Simulation summary

Crystal & System & Method & Remark & Result \\
\hline
O vacancy near the interface of SiO$_2$ on relaxed Si$_{0.25}$Ge$_{0.75}$(001) & 0.1 Å into the Si0.25Ge0.75 from interface 1, total charge 0, reaction: Si-Si + H2 → Si-H + H-Si & HSE06 & one path at one site in one model; may include a change elsewhere in the stack; not checked against measurements & apparent activation energy relative to the separated neutral site and gas-phase H$_2$ 2.39 eV; formation energy of the final state from the neutral site and gas-phase H$_2$ 0.30 eV \\
an O vacancy near the interface of Al-doped HfO2/SiO2 on Si(001) & 0.8 Å into the amorphous SiO2 from interface 2, the first interface of SiO2 with HfO2, total charge 0, reaction: Si-Si + H2 → Si-H + H-Si & HSE06 & one path at one site in one model; an end point may not be fully relaxed; may include a change elsewhere in the stack; more than one step, with one saddle converged; not checked against measurements & apparent activation energy relative to the separated neutral site and gas-phase H$_2$ 2.84 eV \\